Calculated properties

[r²SCAN] aluminum nitride AlN, oxygen–zirconium complex (O_N–Zr_Al), defect charge of -2 (remark: such values missed their lab check): initial-state N 1s core-level shift ΔE_B with respect to the perfect crystal for the atom at 3.7 Å from the defect centre = -1.09 eV, initial-state N 1s core-level shift ΔE_B with respect to the perfect crystal for the atom at 3.8 Å from the defect centre = -0.91 eV